{"formula": "HgBiAs", "sg": "P3m1", "case": "(11-20) surface plane, 6.1 Å thick layer", "xc": "DFT-PBEsol", "surface energy per unit area [J/m^2]": 0.4}
{"formula": "Au6Ag5Cu", "sg": "Immm", "case": "(001) surface plane, 12.1 Å thick layer", "xc": "SG4", "remark": "doubtful: it includes the strain energy of another functional's geometry", "surface energy per unit area [J/m^2]": 1.2}
{"formula": "MgScGa", "sg": "P63/mmc", "case": "(10-10) surface, 8.2 Å film", "xc": "optB88-vdW", "remark": "doubtful: it includes the strain energy of another functional's geometry", "surface energy per unit area [J/m^2]": 1.6}
{"formula": "BaCaZnAs2", "sg": "Cmc21", "case": "(110) surface plane, 8.4 Å thick layer", "xc": "TM", "remark": "doubtful: it includes the strain energy of another functional's geometry", "surface energy per unit area [J/m^2]": 1.0}
{"formula": "HfTa2C2", "sg": "Immm", "case": "(010) surface plane, 8.6 Å thick layer", "xc": "DFT (LDA)", "remark": "doubtful: it includes the strain energy of another functional's geometry", "surface energy per unit area [J/m^2]": 2.6}
{"formula": "HfRhPtIn", "sg": "I-4m2", "case": "(100) surface plane, 4.2 Å thick layer", "xc": "DFT (LDA)", "remark": "doubtful: it includes the strain energy of another functional's geometry", "surface energy per unit area [J/m^2]": 2.0}
{"formula": "PdAuSn6Sb2", "sg": "C2", "case": "(100) surface plane, 5.8 Å thick layer", "xc": "DFT (LDA)", "remark": "doubtful: it includes the strain energy of another functional's geometry", "surface energy per unit area [J/m^2]": 0.5}
{"formula": "NbMn4P2", "sg": "P42/mnm", "case": "(001) surface, 3.6 Å film", "xc": "HISS", "remark": "doubtful: it includes the strain energy of another functional's geometry", "surface energy per unit area [J/m^2]": 2.8}
{"formula": "ZrInSn", "sg": "Cmcm", "case": "(001) surface plane, 6.2 Å thick layer", "xc": "DFT-PBEsol", "surface energy per unit area [J/m^2]": 1.3}
{"formula": "Zr3NbAl2C2", "sg": "P3m1", "case": "(11-20) surface plane, 6.5 Å thick layer", "xc": "r²SCAN+D3(BJ)", "surface energy per unit area [J/m^2]": 2.4}
{"formula": "YAuSi", "sg": "P-62m", "case": "(10-10) surface plane, 12.0 Å thick layer", "xc": "DFT (LDA)", "remark": "doubtful: it includes the strain energy of another functional's geometry", "surface energy per unit area [J/m^2]": 1.9}
{"formula": "PdAu6In2", "sg": "C2/m", "case": "(001) surface plane, 8.0 Å thick layer", "xc": "TM", "remark": "doubtful: it includes the strain energy of another functional's geometry", "surface energy per unit area [J/m^2]": 1.4}
{"formula": "ZrTiGe", "sg": "P-62m", "case": "(10-10) surface, 18.3 Å film", "xc": "DFT-r2SCAN", "surface energy per unit area [J/m^2]": 2.3}
{"formula": "Cu2Al5", "sg": "I4/mmm", "case": "(101) surface plane, 8.3 Å thick layer", "xc": "EAM (force field)", "surface energy per unit area [J/m^2]": 1.2}
{"formula": "PtAu8", "sg": "I4/mmm", "case": "(001) surface plane, 4.1 Å thick layer", "xc": "MACE-MPA-0 (machine-learned potential)", "surface energy per unit area [J/m^2]": 1.0}
{"formula": "Mg2Au3Bi", "sg": "P4/mmm", "case": "(101) surface plane, 12.7 Å thick layer", "xc": "optB88-vdW", "remark": "doubtful: it includes the strain energy of another functional's geometry", "surface energy per unit area [J/m^2]": 1.0}
{"formula": "Mn2Zn5", "sg": "C2/c", "case": "(100) surface, 11.7 Å film", "xc": "PET-OMat-S (machine-learned potential)", "remark": "not the ground state", "surface energy per unit area [J/m^2]": 1.0}
{"formula": "BaZnBiSb", "sg": "I4/mmm", "case": "(100) surface plane, 4.5 Å thick layer", "xc": "DFT-HSE06", "remark": "doubtful: it includes the strain energy of another functional's geometry", "surface energy per unit area [J/m^2]": 0.4}
{"formula": "Sc2HfIr2", "sg": "P-3m1", "case": "(11-20) surface plane, 4.5 Å thick layer", "xc": "PET-OMAD-S (machine-learned potential)", "surface energy per unit area [J/m^2]": 1.6}
{"formula": "Pd6AlSn2", "sg": "P-62m", "case": "(10-10) surface plane, 12.1 Å thick layer", "xc": "DFT-r2SCAN", "surface energy per unit area [J/m^2]": 1.3}
{"formula": "FePdP", "sg": "P4/nmm", "case": "(100) surface plane, 7.2 Å thick layer", "xc": "SevenNet-l3i5 (machine-learned potential)", "surface energy per unit area [J/m^2]": 1.5}
{"formula": "Pd2B", "sg": "Pnnm", "case": "(110) surface plane, 13.8 Å thick layer", "xc": "DFT-HSE06", "remark": "doubtful: it includes the strain energy of another functional's geometry", "surface energy per unit area [J/m^2]": 1.3}
{"formula": "Bi3InS6", "sg": "P21/m", "case": "(010) surface plane, 8.0 Å thick layer", "xc": "SCAN+rVV10", "remark": "doubtful: it includes the strain energy of another functional's geometry", "surface energy per unit area [J/m^2]": 0.4}
{"formula": "TiTa", "sg": "P4/nmm", "case": "(001) surface plane, 12.9 Å thick layer", "xc": "DFT-PBEsol", "surface energy per unit area [J/m^2]": 1.7}
{"formula": "Sc3Zn4Si2", "sg": "P-62m", "case": "(10-10) surface plane, 5.6 Å thick layer", "xc": "SOGGA", "remark": "doubtful: it includes the strain energy of another functional's geometry", "surface energy per unit area [J/m^2]": 1.9}
{"formula": "CsScCdCl6", "sg": "P312", "case": "(11-20) surface plane, 13.3 Å thick layer", "xc": "DFT-r2SCAN", "surface energy per unit area [J/m^2]": 0.2}
{"formula": "MnFeB2", "sg": "Amm2", "case": "(010) surface, 5.8 Å film", "xc": "PET-OMat-S (machine-learned potential)", "surface energy per unit area [J/m^2]": 3.1}
{"formula": "YSc4Ir5", "sg": "P4/mmm", "case": "(101) surface plane, 9.5 Å thick layer", "xc": "DFT-PBEsol", "surface energy per unit area [J/m^2]": 2.4}
{"formula": "La6CN2", "sg": "P-1", "case": "(110) surface plane, 12.4 Å thick layer", "xc": "DFT-PBEsol", "remark": "doubtful: the cells may differ in a second way, such as a distortion that only some of them made, so their differences needn't come from the stated change", "surface energy per unit area [J/m^2]": 0.9}
{"formula": "Ag2HgSnS3Te", "sg": "Cm", "case": "(010) surface, 16.3 Å film", "xc": "DFT-HSE06", "surface energy per unit area [J/m^2]": 0.2}
{"formula": "Ta2VRu5", "sg": "Pbam", "case": "(100) surface, 8.0 Å film", "xc": "DFT-r2SCAN", "surface energy per unit area [J/m^2]": 3.1}
{"formula": "PuCl3", "sg": "P63/m", "case": "(0001) surface plane, 6.2 Å thick layer", "xc": "LDA+U", "surface energy per unit area [J/m^2]": 0.4}